Calculated properties

r2SCAN shifted to the HSE06 gap predicts that CaNpO2Br (space group P21/m) has a refractive index at long wavelengths of 2.01, an electronic permittivity of 4.05, a refractive index at 589 nm of 2.15, a birefringence at long wavelengths of 0.069, a birefringence at 589 nm of 0.113 and an onset of direct absorption at 1 per μm of 2.41 eV.

r2SCAN predicts that orthorhombic TiV2B4 (space group #71) has a states at the Fermi level of 0.17 per eV per atom.

r2SCAN+rVV10 gives the 121Sb Mössbauer spectrum of NiIr3Sb12 (space group R-3) a mean isomer shift against InSb of -0.43 mm/s.

r2SCAN predicts that hexagonal Y3Mg3Ir2Ga (space group #189) has a mean Bader charge (Y) of 1.61 e, a mean Bader charge (Mg) of 1.44 e, a mean Bader charge (Ir) of -3.07 e and a mean Bader charge (Ga) of -3.00 e.